- α-zinc chloride: G0W0 with spin-orbit coupling calculated band gap 6.86 eV
- BaPdGe2 (space group Pmmn, #59): DFT-r2SCAN cell volume per atom 24.2 Å3/atom